The reaction [C6H5N]H* + MoO2(acac)2 → [C6H5N]MoO2(acac)* + Hacac (MoO2(acac)2 = bis(acetylacetonato)dioxomolybdenum) at a full inhibitor layer of aniline (bound by aniline → C6H6N* + ½ H2; 2.7 per nm²) on bare tungsten(110) (1.48 nm² surface unit cell, gas-phase pressure of 10 Pa) was studied in transition-state theory on rev-vdW-DF2//r²SCAN+rVV10 (remark: not checked against measurements; from a constrained structure, not a true saddle; with estimated vibrations), where its log10 of the surface reaction rate constant relative to the adsorbed state, k in s⁻¹, T = 250 °C equals -2.2.
The reaction O-[C3H9Si]* + Si(OH)(OtBu)3 → O-Si(OtBu)3* + [C3H9Si]OH (Si(OH)(OtBu)3 = tris(tert-butoxy)(hydroxy)silane) at a full inhibitor layer of (dimethylamino)trimethylsilane (bound by SiMe3(NMe2) + H* → SiC3H9* + C2H7N; 2.8 per nm²) on OH-terminated amorphous SiO$_{2}$ (4.1 OH nm⁻²) (1.45 nm² surface unit cell, gas-phase pressure of 10 Pa) was studied in transition-state theory on optB88-vdW//r²SCAN+rVV10 (remark: not checked against measurements; from a constrained structure, not a true saddle; one patch of a glass that a learned potential made; the slab has a lower form; with estimated vibrations), where its log10 of the surface reaction rate constant relative to the adsorbed state, k in s⁻¹, T = 250 °C equals -20.9.
Within transition-state theory on optB88-vdW//r²SCAN+rVV10, the reaction MoCl5 → MoCl4* + Cl* at a full inhibitor layer of octylphosphonic acid (bound by OctPO3H2 → OctPO3H2*; 4.5 per nm²), less one molecule per cell, on amorphous Al2O3 with 7.2 OH per nm² (1.11 nm² cell, gas at 10 Pa) (remark: not checked against measurements; an unconfirmed saddle; one patch of a glass that a learned potential made; the reference layer relaxed to a lower form; the slab has a lower form; with estimated vibrations) is found to have a log10 of the surface reaction rate constant relative to the adsorbed state, k in s⁻¹, T = 400 °C of -4.4.
Within transition-state theory on optB88-vdW//r²SCAN+rVV10, the reaction RuO4 → RuO3* + O* at a full inhibitor layer of 1-hexyne (bound by BuCCH → C6H9* + ½ H2; 6.3 per nm²), less one molecule per cell, on bare ruthenium(0001) (1.57 nm² surface unit cell, gas-phase pressure of 10 Pa) (remark: not checked against measurements; a structure isn't fully relaxed; from a constrained structure, not a true saddle; the adsorbed precursor is ionized, so this holds only at about one per cell; the inhibitors move aside, over an unknown barrier; the top may be a constrained point on the way into the layer; with estimated vibrations) is found to have a log10 of the surface reaction rate constant relative to the adsorbed state, k in s⁻¹, T = 250 °C of 8.3.
The reaction RuCpEt(CO)2 → Ru(C5H5)Et(CO)* + CO* (RuCpEt(CO)2 = dicarbonyl(cyclopentadienyl)(ethyl)ruthenium) at a full inhibitor layer of butanethiol (bound by BuSH → C4H9S* + ½ H2; 5.6 per nm²) on clean TiN (100) facet (1.78 nm² surface unit cell, gas-phase pressure of 10 Pa) was studied in transition-state theory on rev-vdW-DF2//r²SCAN+rVV10 (remark: not checked against measurements; a structure isn't fully relaxed; from a constrained structure, not a true saddle; its electronic state is in doubt; other bonds change too; the reference layer relaxed to a lower form; with estimated vibrations), where its log10 of the surface reaction rate constant relative to the adsorbed state, k in s⁻¹, T = 250 °C equals -42.1.
Within transition-state theory on HSE06-D3(BJ)//r²SCAN+rVV10, the reaction Ru(C5H5)Et(CO)* + H2 → Ru(C5H5)Et(CO)(H2) (which leaves the surface, with the co-reactant's H-H bond parted) on AlN(0001), with NH2 on three in four of the top Al atoms and NH3 on the rest, carrying the product of RuCpEt(CO)2 → Ru(C5H5)Et(CO)* + CO (1.00 nm² surface unit cell, gas-phase pressure of 10 Pa) (remark: not checked against measurements; the polar slab has an unscreened field; the precursor's own reaction is doubtful) is found to have a log10 of the surface reaction rate constant relative to the adsorbed state, k in s⁻¹, T = 250 °C of 6.1.
The reaction MoO2(acac)* + H2 → MoHO(OH)(acac)* on amorphous Ta$_{2}$O$_{5}$ surface with an OH density of 4.7 nm⁻² and chemisorbed O-MoO$_{2}$(acac)* formed when MoO$_{2}$(acac)2 reacts at O-H* and releases Hacac (1.27 nm² surface unit cell, gas-phase pressure of 10 Pa) was studied in transition-state theory on optB88-vdW//r²SCAN+rVV10 (remark: not checked against measurements; one patch of a glass that a learned potential made; the precursor's own reaction is doubtful; the reference surface relaxed to a lower form; the slab has a lower form; with estimated vibrations), where its log10 of the surface reaction rate constant relative to the adsorbed state, k in s⁻¹, T = 250 °C equals -4.8.
Within transition-state theory on rev-vdW-DF2//r²SCAN+rVV10, the reaction MoO2Cl2 → MoOCl2* + O* on Cu(100), with half a layer of Cl in fourfold hollows (c(2×2)) (1.01 nm² cell, gas at 10 Pa) (remark: this method missed its lab check on sticking probabilities; with estimated vibrations) is found to have a log10 of the surface reaction rate constant relative to the adsorbed state, k in s⁻¹, T = 250 °C of -9.5.